Calculated properties

Compound	System	Theory	Remark	Nuclear quadrupole coupling constant C_Q of ⁷¹Ga [MHz]
a-InGaZnO4 obtained at a quenching rate of 270 K ps⁻¹	Ga atom (bonded to 5 O; to 4 O without the defect; 3.84 Å from the defect) at an O vacancy holding one H (charge -1; as H on metal; the missing O was bonded to 1 In and 2 Ga; nearest metals Ga at 1.7 Å, Ga at 1.8 Å, In at 2.5 Å, Ga at 3.4 Å and Zn at 3.4 Å)	LAK on r2SCAN geometries	such values missed their lab check; a learned potential made the glass; metals trap two of the electrons, and in HSE06 such forms are almost never as stable as charge +1; includes a lasting rearrangement of the glass	-22.0